Q: What does DFT-r2SCAN give for Sn2GeC (P-4m2, tetragonal)?
A: The density of states within about 0.4 eV of the Fermi energy is 0.137 states/eV per atom and the mixing enthalpy with respect to F-43m SnC and F-43m SnGe is 255.8 meV/atom.